An In atom (neighbours O at 2.07, 2.07, 2.18, 2.21, 2.43 and 2.43 Å; nearest metal Zn at 2.93 Å; 7.57 Å from the defect) at an O vacancy holding one H (charge 0; as H on metal; the missing O was bonded to 2 In and 2 Zn; nearest metals Zn at 1.7 Å, Zn at 1.7 Å, In at 2.7 Å, Ga at 3.0 Å and In at 3.2 Å) in amorphous InGaZnO4 (cooled at 270 K/ps) was studied in HSE06 on r2SCAN geometries (remark: a learned potential made the glass; the structure isn't a minimum in HSE06; it may ionize in a larger cell; this form is never the stable one in HSE06), where its atomic s spin population ρs in the PAW sphere equals 0.001 electrons, its atomic p spin population (PAW sphere) equals 0.000 electrons and its d component of the site-projected spin magnetisation (PAW sphere) equals 0.000 electrons.